Computed values

We ran AK13 on RbMgBiCl6 [P312] (at 4.5 GPa) and found that its strong optical absorption onset E_onset at 10 μm⁻¹ is 4.999 eV, its 589 nm reflectivity is 8.349 %, its n at 589 nm is 1.813, its optical extinction coefficient at a wavelength of 589 nm is 0.000, its n at 193 nm is 2.123 and its optical extinction coefficient at a wavelength of 193 nm is 1.457.
We ran AM05 on CuCaAs [P-6m2] and found that its density of states within about 0.2 eV of the Fermi energy is 0.279 states/eV per atom and its mean Fermi speed is 4.191 10⁵ m/s.
When Ni2TiLaGe2 [P-3m1] is calculated with rVV10 (remark: doubtful: it includes the strain energy of another functional's geometry), the formation energy is -0.69 eV per atom.
We ran vdW-DF2 on MoV2O6 [P-31m] (in the Ta2MoO6 lattice) and found that its calculated energy gap is 0.00 eV.
When Bi2CdHf6 [P-62m] is calculated with HSE06, the mean atomic volume is 22.7 Å3/atom.
When Mo3NbHf2 [R-3m] is calculated with r²SCAN, the lattice parameter along the a axis is 5.351 angstrom, the lattice constant c is 13.33 angstrom, the mass per unit volume is 11.12 g/cc and the average nearest-neighbor distance ⟨dNN⟩ is 2.836 angstrom.
When LaAu4Ge3 [P4/mmm] is calculated with r²SCAN, the density of states within about 0.2 eV of the Fermi energy is 0.376 states/eV per atom.
We ran HSE06 on H-type lanthanum disilicate (+1.5% axial strain in the [010] direction) and found that its calculated energy gap is 6.78 eV.
When Cu2Ni9Fe [P4/mmm] (+2.4% axial strain in the [001] direction) is calculated with r²SCAN, the density of states within about 0.4 eV of the Fermi energy is 0.901 states/eV per atom, the spin polarization P close to the Fermi level is -64.98 %, the largest local spin magnetic moment μ_spin is 3.134 μ_B, the E_strained − E_unstrained is 2.200 meV/atom and the uniaxial tensile stress (negative in compression) is 3.164 GPa.
When Sn3TaS8 [P-3m1] is calculated with rev-vdW-DF2, the formation energy is -0.64 eV per atom.
We ran r²SCAN on Bi2MgO6 [P42/mnm] (-1.5% axial strain in the [110] direction) and found that its E_strained − E_unstrained is 2.615 meV/atom and its uniaxial tensile stress (negative in compression) is -4.036 GPa.
When Ta8Ru3Mg [P4/mmm] is calculated with MACE-MPA-0 (machine-learned potential), the lowest optical phonon frequency at Γ (imaginary shown as negative) is 38.91 cm⁻¹.